Simulation summary

intermetallic Ba9SrCa2 (P4/mmm), neutral Ba antisite on the Ca site, 24-atom supercell, referenced to the pure elements by BEEF-vdW (remark: doubtful: it includes the strain energy of another functional's geometry) -> defect formation enthalpy ΔHf -0.06 eV
ordered Ga0.75Al0.25P0.25As0.75 (Pc), neutral native Ga interstitial, 32-atom supercell, referenced to the pure elements by GGA-PBEsol -> defect formation enthalpy ΔHf 2.30 eV
ScZn3AlO6 (R3m), neutral Al-on-Zn antisite (site 2 of 3), 33-atom cell, from the pure elements by GGA-PBEsol -> defect formation enthalpy ΔHf -2.18 eV
V4AuC2S (P-6m2), neutral vacant S site, 32-atom supercell, referenced to the pure elements by vdW-DF-cx (remark: doubtful: it includes the strain energy of another functional's geometry) -> defect formation enthalpy ΔHf 2.78 eV
Sc2Ga2GeO8 (C2/m), neutral O vacancy (next to 2 Ga and 1 Ge), 26-atom cell, from the pure elements by GGA-PBEsol -> defect formation enthalpy ΔHf 5.20 eV
Al6As5Sb (Pmm2), neutral vacant Al site (site 2 of 4), 48-atom supercell, referenced to the pure elements by HSE (remark: doubtful: it includes the strain energy of another functional's geometry) -> defect formation enthalpy ΔHf 5.17 eV
intermetallic LiRhGa2 (Fm-3m), neutral Li antisite on the Rh site, 64-atom supercell, referenced to the pure elements by TM (remark: doubtful: it includes the strain energy of another functional's geometry) -> defect formation enthalpy ΔHf 1.30 eV
intermetallic NbMo3 (P4/mmm), neutral vacant Mo site (next to 8 Mo), Nb-rich environment, 32 atoms per supercell by r²SCAN -> defect formation enthalpy ΔHf 4.28 eV
intermetallic BaCuBi (P63/mmc), neutral vacant Cu site, 24-atom supercell, referenced to the pure elements by PET-MAD-S 1.6 (machine-learned potential) -> defect formation enthalpy ΔHf 0.20 eV
intermetallic NiAgIn4 (P4/mmm), neutral In antisite on the Ni site, 24-atom supercell, referenced to the pure elements by r²SCAN (remark: doubtful: the cell, or its vacuum, may be too small for this result) -> defect formation enthalpy ΔHf 0.97 eV
Y4N2S2Se (C2/m), neutral Se antisite on the S site, 27-atom supercell, referenced to the pure elements by LAK (remark: doubtful: it includes the strain energy of another functional's geometry) -> defect formation enthalpy ΔHf 0.64 eV
Bi3Se3O (P63/m), neutral Bi antisite on the Se site, 28-atom supercell, referenced to the pure elements by LDA (remark: doubtful: it includes the strain energy of another functional's geometry) -> defect formation enthalpy ΔHf 0.88 eV
V6GeSb (Pm-3), neutral N interstitial, 32-atom supercell, referenced to the pure elements by r²SCAN -> defect formation enthalpy ΔHf -0.20 eV
SrPb2Te3 (P-3m1), neutral Te vacancy (next to 6 Pb), 24-atom cell, from the pure elements by HSE -> defect formation enthalpy ΔHf 2.52 eV
intermetallic Fe3Pt4PdNi4 (Pm), neutral vacant Fe site (next to 5 Ni and 7 Pt), 24-atom supercell, referenced to the pure elements by MACE-MPA-0 (machine-learned potential) -> defect formation enthalpy ΔHf 1.35 eV
ordered Hf0.75Ti0.25O2 (P-43m), neutral native O interstitial, 24-atom supercell, referenced to the pure elements by HSE (remark: doubtful: two programs disagree under PBEsol) -> defect formation enthalpy ΔHf 2.46 eV